Simulation summary

TaCu3Zn2 [P4/mmm] | r2SCAN | Ta 5d partial density of states at the Fermi level per eV per Ta atom 0.95 | Cu 3d partial density of states at the Fermi level per eV per Cu atom 0.10 | Zn 3d partial density of states at the Fermi level per eV per Zn atom 0.007
monoclinic Ca$_{2}$Cu$_{2}$Zn$_{3}$ [C2/m] | r2SCAN | Ca 3d partial density of states at the Fermi level per eV per Ca atom 0.57 | Cu 3d partial density of states at the Fermi level per eV per Cu atom 0.068 | Zn 3d partial density of states at the Fermi level per eV per Zn atom 0.008
monoclinic ScHf$_{3}$Zr$_{2}$N$_{6}$ [C2/m] | r2SCAN | Sc 3d partial density of states at the Fermi level per eV per Sc atom 0.39 | Hf 5d partial density of states at the Fermi level per eV per Hf atom 0.39 | Zr 4d partial density of states at the Fermi level per eV per Zr atom 0.56 | N 2p partial density of states at the Fermi level per eV per N atom 0.091
orthorhombic WTcIr$_{2}$ [Cmcm] | r2SCAN | W 5d partial density of states at the Fermi level per eV per W atom 0.30 | Tc 4d partial density of states at the Fermi level per eV per Tc atom 0.74 | Ir 5d partial density of states at the Fermi level per eV per Ir atom 0.35